| Formula | Method | d_min(adatom–S) at the lowest-energy adsorption site [Å] | Δz from the clean surface's topmost atom, at the most stable binding site [Å] | net Bader charge at the lowest-energy adsorption site [e] | Magnitude of the adatom's Hirshfeld magnetic moment (spin only) at the lowest-energy site [Bohr magnetons] |
|---|---|---|---|---|---|
| a single Os adatom on monolayer MoS2 | r²SCAN+rVV10 | 2.21 | 1.12 | 0.40 | 1.11 |